Simulation summary

Compound & Symmetry & Method & Shear modulus [GPa] & Young's modulus [GPa] & expt. \\
\hline
Pm5Cu6 & Cmmm, no. 65 & r²SCAN & 13.6 & 38 & - \\
ilmenite lithium metaniobate & - & r²SCAN & 41 & 106 & LiNbO3 (R3c): shear modulus 68 GPa, Young's modulus 170 GPa \\
Zr2FeCo3 & R-3m, no. 166 & r²SCAN & 61 & 161 & - \\
Cu7Ge & Fm-3m, no. 225 & r²SCAN & 49 & 133 & - \\
NaYMnWO6 & P21, no. 4 & r²SCAN & 61 & 159 & - \\
Li3Sc(BO3)2 & P21/c, no. 14 & r²SCAN & 54 & 137 & - \\
inverse spinel FeGa2O4 & Imma, no. 74 & r2SCAN+U & 78 & 207 & - \\
CePd2Ga3 & P6/mmm, no. 191 & r2SCAN+rVV10 & 59 & 151 & - \\